Calculated properties

Compound; Symmetry; System; Method; Remark; Result
ilmenite CoMnO3(10-14); -; outermost layer O, subsurface 2 O, from the bulk band edges; r2SCAN+U; -; VBM depth below vacuum 6.77 eV
HfO2; Pca21; defect pair of an O vacancy defect and a Mg substitutional on Hf; PBE0; the host may rearrange around Mg_Hf–v_O(+2); (+2/0) CTL above the VBM 1.52 eV